r2SCAN gives O₄Rb₂TaTl (space group I4̄, #82) a theoretical SOC-corrected minimum direct gap of 3.15 eV.
r2SCAN gives FeNiPt (space group Cm, #8) a PDOS(EF) of iron 3d orbitals per eV per atom of Fe of 0.73, a PDOS(EF) of nickel 3d orbitals per eV per atom of Ni of 0.75 and a PDOS(EF) of platinum 5d orbitals per eV per atom of Pt of 0.29.
HSE06 gives Cu3As (space group Pm-3m) a theoretical bandgap energy of 0.00 eV.
HSE06 gives NiCr3(PO4)4 (space group Pm) a theoretical smallest valence-to-conduction band separation at the same k-point of 1.41 eV.
r2SCAN gives Mn4CoIrSi2 (space group P-4m2) an intensity reflection coefficient at 450 nm of 50 %, an intensity reflection coefficient at 550 nm of 50 %, an intensity reflection coefficient at 633 nm of 49 % and an intensity reflection coefficient at 650 nm of 49 %.
r2SCAN+rVV10 gives AgCF₃O₃S (space group R3̄, #148) a hydrostatic pressure coefficient of the energy gap of 50.8 meV/GPa, a theoretical volumetric deformation potential of the energy gap of -0.83 eV, a theoretical change in the smallest direct energy gap per unit volumetric strain of -0.89 eV and a bulk modulus under hydrostatic loading of 16.4 GPa.
HSE06 gives O₉RuSe₃ (space group Cc, #9) a theoretical bandgap energy of 2.06 eV.
r2SCAN predicts that ordered Sr₀.₇₅Ca₀.₂₅Zn₂ (space group R3m, #160) has a spectral extent of optical hyperbolicity of 0.00 eV and a mean imaginary dielectric constant ε₂ due to interband transitions at wavelengths of 800 to 2500 nm of 41.
r2SCAN predicts that ZrAg4 (space group I4/m) has a real part ε1 of the complex permittivity for 633 nm light of -4.8 and an imaginary part of the dielectric function at 633 nm of 20.
r2SCAN gives AuLa₂Y (space group Imm2, #44) a real part ε1 of the complex permittivity for 633 nm light of -5.9 and an imaginary part of the dielectric function at 633 nm of 20.
r2SCAN gives Ba₄LaO₁₂Sn₃ (space group Im3̄m, #229) a bare intraband plasma frequency ħω_p of 1.09 eV, a fraction of incident sunlight absorbed by an opaque specimen of 90 %, a visible light transmittance of a 10 nm film of 97 % and a mean imaginary dielectric constant ε₂ due to interband transitions at wavelengths of 800 to 2500 nm of 1.3.
r2SCAN gives Ag₄Al₅ (space group P1̄, #2) an imaginary dielectric function ε2 (interband only) at 3 eV of 9.9 and an imaginary dielectric function ε2 (interband only) at 5 eV of 3.1.